Simulation summary

At the HSE06 level, Ni₂PdPt₃Sb₆ [R3̄] shows a volume of 19.3 Å³/atom.
According to PBEsol, Zr₄HfGa [P4/mmm] has a volume of 20.9 Å³/atom.
At the HSE06 level, MgAg₂SnS₄ [P4̄2m] (biaxially strained by -1% in the (001) plane) shows a volume of 23.9 Å³/atom.
According to r²SCAN+D3(BJ)-ATM+SOC, Sr₂RhAl [R3m] has a volume of 32.7 Å³/atom.